DFT results

NiRh4Zn2Sn in P4/mmm / r2SCAN / per-atom electron population of the occupied Ni(3d) states 8.6 / normalized first moment of the occupied Ni 3d projected density of states about EF -2.43 eV / per-atom electron population of the occupied Rh(4d) states 8.6 / normalized first moment of the occupied Rh 4d projected density of states about EF -2.54 eV / per-atom electron population of the occupied Zn(3d) states 10 / normalized first moment of the occupied Zn 3d projected density of states about EF -7.19 eV
Ag2AsAuTe4 in #10 / r2SCAN+rVV10 / interband ε2 at 0.5 eV 24 / interband ε2 at 0.75 eV 43 / interband ε2 at 1 eV 45 / interband ε2 at 1.25 eV 52 / interband ε2 at 1.5 eV 48 / interband ε2 at 2 eV 37